MnFe6Si [Cmmm] / DFT (r2SCAN) / volume increase of the N-filled structure relative to the unfilled host: 9.9 % / avg. E_bind per interstitial N atom: 0.43 eV / incorporated N content x (atoms/f.u.): 1 / energy above competing phases after full N insertion: 200 meV per atom / abs(ΔV) per N atom added: 9.2 Å³